Calculated properties

With PBEsol ΔSCF on r2SCAN+rVV10 geometries, we obtain for a surface Cu atom (bonded to 8 Cu, and to N of the adsorbate; 0.1 Å above the adsorbate-free surface's top heavy atom; one of 2 alike) beside intact adsorbed NH2 on clean Cu(100) (0.99 nm⁻² coverage) a Cu 2p3/2 binding energy (referenced to the Fermi level, calibrated to one measured line) of 932.41 eV and a Cu 2p3/2 binding energy shift relative to the substrate peak of -0.40 eV.
Calculations on a surface Cu atom (bonded to O, and to C of the adsorbate; 0.7 Å below the adsorbate-free surface's top heavy atom) beside reacted SiMe3Cl (split into C3H9Si (on Cu and O) and Cl (on Cu)) on bare Cu2O(111) (coverage 0.81 per nm²) with r2SCAN ΔSCF on r2SCAN+rVV10 geometries (remark: its lab check passed, but had no case like this; another termination may be more stable; the surface is metastable, as it has a lower form; includes a rearrangement of the slab; its calibration, in a metal, may not carry over; other products may be lower; less sure for a transition metal in a compound) yield a Cu 2p3/2 core ionization energy (relative to the vacuum level of the surface with no adsorbate, calibrated using one experimental peak) of 937.78 eV.